Simulation summary

r2SCAN predicts that MgLaSi₂ [Cmmm] has an atomic volume of 21.7 A^3/atom.
r2SCAN, averaged at 300 K predicts that α-PbO2-type GeO₂ has an avg. mh* of 2.301 m_0.
r2SCAN predicts that MgSc₃ [Pm3̄m] has a net magnetic moment μ of 0.57 Bohr magnetons per atom.
r2SCAN gives GeF₃ [P2₁/c] an ε_elec from r2SCAN of 2.40.